We ran r²SCAN+rVV10 on one HCl molecule in densified vitreous SiO2 (at the migration bottleneck of one glass model, inside a ring with 7 Si and 7 O members, centred 1.89 Å from the nearest atom before gas insertion, tightest contact 1.53 Å from guest H to host O) (remark: the glass is a bond-switching model; for the intact gas, which may also react with the glass) and found that its length of the hop over the barrier is 4.3 Å, its largest net move of an atom of the glass in the hop over the barrier is 0.9 Å, its barrier of that single hop from its shallower side (at coarser settings) is 1.44 eV and its barrier of that single hop from its deeper side (at coarser settings) is 1.51 eV.
We ran r²SCAN+rVV10 on one HF molecule in porous organosilicate glass (SiCOH) with a CH3:Si ratio of 2:3 (Si27C18O45H54 model) (at the bottleneck of one simulation cell, centered 2.56 Å from the nearest atom of the unperturbed glass, shortest guest–host contact H···H 1.92 Å) (remark: the glass is a bond-switching model; a lower path may be missing) and found that its length of the hop over the barrier is 4.5 Å, its largest net move of an atom of the glass in the hop over the barrier is 0.4 Å, its barrier of that single hop from its shallower side (at coarser settings) is 0.23 eV and its barrier of that single hop from its deeper side (at coarser settings) is 0.32 eV.
We ran r²SCAN+rVV10 on one NO molecule in amorphous Si4O5N2 (at one cell's bottleneck, in a ring of 7 Si, 2 N and 5 O atoms, centred 1.81 Å from the nearest atom of the undisturbed glass, closest contact N to O 2.17 Å) (remark: a learned potential made the glass; the search can miss sites where the gas takes an electron or reacts) and found that its length of the hop over the barrier is 6.2 Å, its largest net move of an atom of the glass in the hop over the barrier is 0.2 Å, its barrier of that single hop from its shallower side (at coarser settings) is 1.81 eV and its barrier of that single hop from its deeper side (at coarser settings) is 2.13 eV.